Relaxed structures from a DFT study of Au on B's site at the B core of the 90° Shockley partial in BAs (F-43m)

They can include metastable forms and reference structures, such as a clean host or a free molecule. Learned potentials proposed many of the starting structures, and made any amorphous part.

The defect in the dipole's cell (As288AuB287, charge -2), relaxed in r2SCAN:
576
Lattice="16.5858 -16.6472 0.0114 18.557 16.6472 -0.0169 0 0 13.5337" pbc="T T T"
As 17.318 -14.204 0.033
B 19.225 -13.487 0.027
As 13.279 -11.456 0.028
As 19.144 -11.418 0.02
B 15.233 -10.746 0.027
B 21.057 -10.693 0.011
As 9.286 -8.677 0.03
As 15.207 -8.664 0.023
As 21.034 -8.645 0.01
B 11.267 -7.974 0.014
B 17.164 -7.967 0.019
As 11.298 -5.871 0.009
As 17.191 -5.89 0.02
As 22.978 -5.927 0.003
B 24.916 -5.297 0.015
B 13.291 -5.19 0.019
B 19.152 -5.197 0.015
B 7.257 -5.126 0.048
As 24.942 -3.271 0.016
As 30.623 -3.202 0.01
As 13.386 -3.106 0.012
As 19.24 -3.124 0.019
B 26.854 -2.602 0.004
B 3.187 -2.421 0.044
B 15.385 -2.423 0.016
B 21.202 -2.438 0.013
As 21.381 -0.363 0.009
As 15.581 -0.346 0.026
B 17.564 0.348 0.018
B 23.363 0.292 -0.003
B 0.981 0.357 0.048
B 6.648 0.482 0.043
As 17.792 2.421 0.014
As 29.963 2.371 0.03
As 12.052 2.522 0.009
B 19.782 3.116 0.016
B 31.918 3.112 0.023
B 13.989 3.163 0.003
As 25.842 5.126 -0.004
As 14.069 5.217 0.001
As 19.887 5.192 0.013
B 27.837 5.84 0.01
B 16.013 5.898 0.005
B 21.871 5.876 0.016
As 16.046 7.96 0.005
As 21.903 7.963 0.016
B 12.191 8.629 -0.007
B 17.988 8.659 0.008
B 23.874 8.658 0.019
As 12.182 10.664 -0.007
As 17.968 10.731 0.009
As 23.856 10.761 0.025
B 14.093 11.386 -0.001
B 19.906 11.434 0.014
As 19.818 13.511 0.017
B 15.923 14.181 0.013
As 6.97 -3.029 0.1
Au 9.25 -2.208 0.054
As 32.268 -0.382 0.056
As 2.974 -0.328 0.071
B 30.255 0.295 0.061
B 11.594 0.516 0.259
B 9.925 0.499 0.909
As 9.298 2.528 1.511
B 7.355 5.977 1.641
As 14.404 -14.219 1.723
B 16.328 -13.501 1.723
As 16.235 -11.43 1.717
As 22.028 -11.376 1.696
B 12.257 -10.794 1.72
B 18.169 -10.726 1.712
As 12.245 -8.687 1.717
As 18.141 -8.656 1.71
As 23.93 -8.64 1.676
B 8.292 -7.963 1.724
B 14.22 -7.979 1.719
B 20.08 -7.952 1.704
B 25.874 -8 1.692
As 25.874 -5.971 1.699
As 14.249 -5.887 1.721
As 20.104 -5.889 1.706
As 8.306 -5.835 1.727
B 27.808 -5.328 1.693
B 10.348 -5.245 1.745
B 16.228 -5.197 1.716
B 22.052 -5.208 1.697
As 27.807 -3.307 1.683
As 16.32 -3.117 1.72
As 22.125 -3.14 1.705
B 29.697 -2.569 1.727
B 24.076 -2.481 1.7
B 12.469 -2.416 1.732
B 18.302 -2.425 1.714
As 24.215 -0.395 1.722
As 18.477 -0.349 1.719
B 14.685 0.349 1.725
B 20.467 0.339 1.715
B 26.199 0.278 1.666
B 33.237 0.344 1.712
As 26.734 2.304 1.695
As 14.891 2.428 1.699
As 20.737 2.409 1.707
As 3.623 2.467 1.713
B 28.866 2.972 1.71
B 16.855 3.12 1.704
B 22.775 3.076 1.708
B 5.493 3.222 1.693
B 11.161 3.275 1.669
As 28.826 5.111 1.708
As 16.959 5.193 1.698
As 22.854 5.165 1.705
As 11.193 5.29 1.68
B 24.858 5.828 1.708
B 13.133 5.923 1.688
B 18.922 5.889 1.702
As 13.152 7.963 1.69
As 18.959 7.964 1.702
As 24.878 7.951 1.707
B 15.084 8.652 1.694
B 20.918 8.662 1.705
As 15.066 10.709 1.695
As 20.899 10.744 1.71
B 16.988 11.417 1.7
B 22.849 11.462 1.718
As 16.909 13.486 1.701
B 18.816 14.2 1.707
As 18.613 16.293 1.706
As 10.501 -3.212 1.822
As 4.169 -3.097 1.771
B 6.085 -2.35 1.803
As 29.433 -0.544 1.836
As 12.721 -0.319 1.76
B 3.947 0.39 1.776
As 6.005 -0.241 1.856
As 9.836 -0.283 3.007
As 27.144 -0.592 3.238
B 8.337 3.277 3.24
B 9.448 -2.348 3.344
As 8.325 5.301 3.305
As 17.325 -14.201 3.416
B 19.232 -13.482 3.414
As 13.289 -11.455 3.411
As 19.149 -11.416 3.403
B 15.24 -10.744 3.408
B 21.067 -10.701 3.394
As 9.283 -8.695 3.415
As 15.213 -8.666 3.407
As 21.044 -8.644 3.392
B 11.271 -8.008 3.43
B 17.168 -7.966 3.402
B 22.978 -7.956 3.374
As 11.296 -5.921 3.436
As 17.196 -5.891 3.403
As 22.994 -5.908 3.386
B 24.937 -5.258 3.384
B 13.28 -5.19 3.425
B 19.155 -5.193 3.399
B 7.306 -5.112 3.421
As 24.969 -3.211 3.391
As 30.647 -3.22 3.415
As 13.377 -3.091 3.445
As 19.248 -3.122 3.401
As 7.287 -2.977 3.412
B 26.908 -2.596 3.377
B 3.149 -2.43 3.441
B 15.381 -2.418 3.429
B 21.209 -2.434 3.4
As 21.394 -0.361 3.409
As 32.368 -0.374 3.411
As 2.956 -0.335 3.426
As 15.55 -0.341 3.446
B 23.374 0.286 3.446
B 30.424 0.297 3.403
B 0.986 0.359 3.409
B 11.775 0.378 3.422
B 17.549 0.351 3.423
As 17.791 2.423 3.398
As 23.723 2.352 3.42
As 29.994 2.365 3.39
As 12.016 2.464 3.361
As 6.455 2.566 3.39
B 25.815 2.985 3.425
B 13.966 3.132 3.385
B 19.783 3.117 3.396
B 31.936 3.118 3.391
As 25.844 5.11 3.416
As 14.057 5.198 3.381
As 19.889 5.194 3.393
B 27.836 5.829 3.403
B 16.006 5.886 3.388
B 21.876 5.88 3.394
B 10.247 5.963 3.366
As 10.251 7.99 3.377
As 16.042 7.951 3.387
As 21.91 7.97 3.395
B 12.193 8.639 3.382
B 17.984 8.652 3.393
B 23.888 8.671 3.396
As 12.187 10.676 3.384
As 17.964 10.723 3.394
As 23.883 10.784 3.399
B 14.107 11.376 3.397
B 19.898 11.427 3.4
As 19.798 13.503 3.41
B 15.945 14.18 3.397
B 6.908 0.567 3.682
B 8.559 0.54 4.379
As 9.181 2.511 4.912
B 11.12 3.168 5.048
B 7.367 5.964 5.022
As 14.401 -14.223 5.109
B 16.327 -13.505 5.108
As 16.236 -11.433 5.101
As 22.033 -11.377 5.088
B 12.287 -10.775 5.109
B 18.169 -10.728 5.095
As 12.266 -8.691 5.109
As 18.141 -8.658 5.092
As 23.939 -8.64 5.058
B 8.289 -7.973 5.105
B 14.231 -7.976 5.102
B 20.079 -7.955 5.084
B 25.876 -7.976 5.074
As 14.26 -5.891 5.104
As 20.105 -5.895 5.086
As 25.879 -5.94 5.081
As 8.291 -5.85 5.109
B 27.817 -5.295 5.085
B 10.285 -5.15 5.098
B 16.238 -5.198 5.098
B 22.047 -5.212 5.078
As 27.814 -3.26 5.088
As 22.129 -3.157 5.084
As 4.213 -3.119 5.106
As 16.34 -3.12 5.101
As 10.3 -3.026 5.095
B 24.063 -2.494 5.086
B 29.686 -2.506 5.092
B 6.155 -2.372 5.104
B 12.356 -2.363 5.132
B 18.316 -2.423 5.095
As 24.37 -0.474 5.09
As 29.577 -0.401 5.094
As 18.496 -0.348 5.098
B 20.469 0.345 5.091
B 27.58 0.268 5.088
B 33.273 0.343 5.103
B 3.837 0.376 5.128
B 14.572 0.365 5.145
As 26.984 2.305 5.089
As 14.878 2.434 5.088
As 20.729 2.416 5.089
As 3.629 2.466 5.093
B 16.852 3.119 5.086
B 22.75 3.094 5.089
B 28.951 3.064 5.09
B 5.511 3.224 5.088
As 11.17 5.229 5.053
As 16.958 5.194 5.083
As 22.845 5.176 5.088
As 28.879 5.155 5.089
B 24.845 5.848 5.088
B 13.116 5.895 5.07
B 18.923 5.886 5.085
As 13.144 7.946 5.072
As 18.96 7.962 5.085
As 24.871 7.958 5.089
B 15.083 8.634 5.079
B 20.919 8.656 5.088
As 15.072 10.688 5.081
As 20.9 10.738 5.089
B 16.99 11.413 5.087
B 22.852 11.445 5.091
As 16.916 13.485 5.093
B 18.823 14.199 5.101
As 18.651 16.295 5.1
As 5.79 -0.285 5.168
As 12.49 -0.27 5.232
As 8.669 -0.274 6.401
B 8.339 3.259 6.645
B 9.141 -2.337 6.692
B 23.373 0.287 6.735
As 8.317 5.289 6.706
B 10.245 5.95 6.74
As 10.25 7.983 6.748
As 17.327 -14.204 6.802
B 19.234 -13.488 6.794
As 13.291 -11.46 6.798
As 19.151 -11.417 6.785
B 15.241 -10.745 6.795
B 21.064 -10.689 6.773
As 9.283 -8.687 6.797
As 15.215 -8.666 6.792
As 21.042 -8.637 6.773
B 11.262 -7.979 6.787
B 17.17 -7.966 6.786
B 22.977 -7.951 6.753
As 11.282 -5.87 6.778
As 17.2 -5.892 6.786
As 22.994 -5.905 6.765
B 24.937 -5.257 6.778
B 7.258 -5.169 6.8
B 13.278 -5.184 6.788
B 19.159 -5.194 6.779
As 24.969 -3.211 6.78
As 30.642 -3.221 6.772
As 7.19 -3.076 6.799
As 13.367 -3.094 6.782
As 19.257 -3.122 6.78
B 26.908 -2.596 6.797
B 3.212 -2.426 6.813
B 15.38 -2.418 6.782
B 21.215 -2.434 6.773
As 21.394 -0.361 6.774
As 32.361 -0.375 6.788
As 2.989 -0.334 6.846
As 15.578 -0.342 6.791
B 30.419 0.297 6.789
B 1.002 0.356 6.826
B 6.732 0.399 6.835
B 17.564 0.35 6.782
As 17.792 2.423 6.78
As 23.724 2.353 6.758
As 29.993 2.365 6.793
As 6.482 2.496 6.767
As 12.058 2.549 6.782
B 25.815 2.987 6.753
B 19.782 3.116 6.781
B 31.936 3.115 6.791
B 13.995 3.174 6.771
As 25.844 5.114 6.761
As 14.072 5.225 6.768
As 19.887 5.192 6.78
B 27.837 5.833 6.775
B 16.016 5.901 6.773
B 21.872 5.875 6.782
As 16.05 7.961 6.774
As 21.904 7.961 6.782
B 12.191 8.636 6.761
B 17.991 8.659 6.777
B 23.874 8.655 6.783
As 12.185 10.673 6.765
As 17.973 10.73 6.779
As 23.858 10.753 6.786
B 14.105 11.375 6.763
B 19.911 11.432 6.783
As 19.833 13.508 6.789
B 15.937 14.179 6.777
As 27.138 -0.592 6.933
B 11.601 0.565 7.053
B 9.949 0.564 7.748
As 9.318 2.547 8.278
As 23.929 -8.636 8.436
B 10.292 -5.125 8.44
As 10.322 -3.001 8.357
As 29.428 -0.543 8.356
B 5.498 3.217 8.441
B 11.171 3.306 8.441
As 11.2 5.31 8.449
B 7.353 5.984 8.395
As 14.405 -14.222 8.493
B 16.327 -13.502 8.49
As 16.237 -11.432 8.483
As 22.03 -11.379 8.451
B 12.257 -10.794 8.483
B 18.17 -10.727 8.476
As 12.245 -8.686 8.479
As 18.143 -8.657 8.474
B 8.293 -7.96 8.49
B 14.221 -7.978 8.48
B 20.082 -7.952 8.467
B 25.874 -7.998 8.453
As 25.874 -5.97 8.461
As 14.251 -5.886 8.479
As 20.107 -5.889 8.469
As 8.296 -5.832 8.487
B 27.808 -5.328 8.477
B 16.233 -5.196 8.475
B 22.054 -5.207 8.462
As 27.806 -3.308 8.492
As 4.24 -3.097 8.509
As 16.341 -3.116 8.468
As 22.129 -3.14 8.467
B 29.694 -2.567 8.459
B 24.078 -2.481 8.474
B 6.205 -2.357 8.534
B 12.418 -2.356 8.452
B 18.316 -2.424 8.467
As 24.216 -0.395 8.457
As 12.732 -0.283 8.526
As 18.483 -0.348 8.482
B 20.472 0.341 8.473
B 26.199 0.279 8.509
B 33.235 0.342 8.484
B 3.948 0.383 8.543
B 14.697 0.363 8.492
As 26.734 2.304 8.482
As 14.898 2.439 8.466
As 20.739 2.41 8.472
As 3.628 2.463 8.476
B 28.866 2.973 8.47
B 16.86 3.126 8.471
B 22.777 3.077 8.471
As 28.826 5.112 8.469
As 16.962 5.197 8.467
As 22.855 5.166 8.471
B 24.859 5.83 8.471
B 13.138 5.934 8.456
B 18.925 5.892 8.47
As 13.156 7.971 8.457
As 18.963 7.968 8.47
As 24.879 7.954 8.472
B 15.087 8.657 8.464
B 20.923 8.665 8.473
As 15.068 10.712 8.466
As 20.908 10.748 8.477
B 16.989 11.419 8.469
B 22.863 11.461 8.481
As 16.909 13.486 8.468
B 18.816 14.2 8.472
As 18.61 16.291 8.482
As 6.012 -0.254 8.624
As 9.848 -0.223 9.782
B 8.323 3.311 9.983
B 22.969 -7.97 10.139
As 11.284 -5.846 10.149
B 24.917 -5.298 10.149
As 13.407 -3.072 10.143
B 9.462 -2.29 10.058
As 32.272 -0.382 10.143
B 30.26 0.294 10.129
As 12.024 2.483 10.129
As 6.44 2.596 10.143
As 14.061 5.205 10.148
As 8.319 5.324 10.065
B 10.246 5.972 10.132
As 10.25 7.995 10.143
As 17.317 -14.203 10.182
B 19.224 -13.483 10.174
As 13.28 -11.458 10.174
As 19.144 -11.418 10.166
B 15.234 -10.748 10.172
B 21.061 -10.703 10.151
As 9.284 -8.674 10.18
As 15.21 -8.667 10.17
As 21.037 -8.651 10.154
B 11.263 -7.964 10.162
B 17.166 -7.969 10.166
As 17.195 -5.893 10.165
As 22.978 -5.929 10.151
B 13.285 -5.167 10.167
B 19.154 -5.196 10.162
B 7.314 -5.092 10.191
As 24.943 -3.271 10.157
As 30.624 -3.2 10.175
As 19.245 -3.124 10.162
As 7.312 -2.957 10.21
B 26.855 -2.604 10.17
B 3.166 -2.428 10.179
B 15.403 -2.412 10.152
B 21.206 -2.438 10.162
As 21.386 -0.363 10.176
As 2.938 -0.335 10.189
As 15.565 -0.336 10.204
B 23.368 0.294 10.185
B 0.962 0.357 10.182
B 11.792 0.4 10.201
B 17.557 0.353 10.185
As 17.795 2.425 10.164
As 23.72 2.359 10.188
As 29.963 2.37 10.151
B 25.811 3.007 10.196
B 13.974 3.14 10.154
B 19.785 3.12 10.161
B 31.918 3.11 10.156
As 25.842 5.127 10.181
As 19.892 5.197 10.16
B 27.837 5.842 10.167
B 16.009 5.891 10.157
B 21.878 5.884 10.161
As 16.043 7.956 10.156
As 21.914 7.975 10.162
B 12.194 8.637 10.151
B 17.985 8.656 10.161
B 23.892 8.68 10.164
As 12.184 10.669 10.157
As 17.965 10.728 10.162
As 23.89 10.793 10.169
B 14.095 11.39 10.161
B 19.901 11.429 10.165
As 19.806 13.504 10.161
B 15.926 14.182 10.157
As 26.624 -0.589 10.28
B 6.873 0.602 10.405
B 8.516 0.627 11.064
As 10.52 -3.009 11.675
As 9.173 2.582 11.66
As 22.021 -11.365 11.85
As 23.931 -8.645 11.827
B 25.871 -7.988 11.843
As 25.868 -5.959 11.849
B 22.037 -5.23 11.847
B 10.323 -5.113 11.847
B 12.476 -2.365 11.827
B 5.488 3.248 11.841
B 11.124 3.18 11.814
As 11.173 5.24 11.821
As 16.96 5.195 11.85
B 13.119 5.897 11.838
B 7.36 5.964 11.789
As 13.145 7.945 11.839
B 15.08 8.642 11.846
As 15.064 10.701 11.848
As 14.376 -14.225 11.875
B 16.311 -13.512 11.873
As 16.226 -11.437 11.867
B 12.279 -10.759 11.865
B 18.162 -10.733 11.861
As 12.259 -8.666 11.857
As 18.134 -8.662 11.859
B 14.229 -7.968 11.861
B 20.073 -7.964 11.85
B 8.297 -7.94 11.877
As 14.257 -5.883 11.858
As 20.094 -5.902 11.854
As 8.309 -5.795 11.882
B 27.804 -5.308 11.853
B 16.235 -5.196 11.858
As 27.783 -3.276 11.855
As 22.1 -3.174 11.853
As 4.181 -3.112 11.86
As 16.333 -3.119 11.855
B 24.042 -2.564 11.854
B 29.642 -2.501 11.859
B 18.311 -2.424 11.857
B 6.095 -2.341 11.874
As 24.285 -0.541 11.86
As 29.435 -0.415 11.861
As 5.745 -0.252 11.905
As 18.494 -0.348 11.864
B 20.466 0.347 11.858
B 27.506 0.3 11.853
B 33.168 0.338 11.869
B 3.806 0.389 11.883
B 14.591 0.368 11.907
As 26.973 2.34 11.855
As 14.886 2.435 11.854
As 20.728 2.418 11.856
As 3.612 2.476 11.854
B 16.857 3.121 11.853
B 22.747 3.098 11.856
B 28.94 3.08 11.856
As 22.847 5.182 11.855
As 28.874 5.169 11.854
B 18.925 5.888 11.852
B 24.847 5.864 11.856
As 18.961 7.963 11.852
As 24.877 7.976 11.858
B 20.92 8.658 11.855
As 20.9 10.74 11.856
B 16.983 11.42 11.852
B 22.851 11.451 11.857
As 16.904 13.494 11.853
B 18.817 14.202 11.857
As 18.596 16.291 11.865
As 12.532 -0.276 11.982
As 8.515 -0.023 13.01
As 26.61 -0.587 13.421
B 8.321 3.268 13.415
B 22.967 -7.967 13.524
As 23.719 2.358 13.524
As 6.44 2.549 13.527
B 25.81 3.007 13.516
As 8.312 5.296 13.479
B 10.243 5.946 13.511
As 10.248 7.979 13.519
